AgHTe in P2<sub>1</sub>/m by DFT-PBEsol → mean distance d<sub>avg</sub> of the 10 nearest atoms from the Ag site 2.953 Å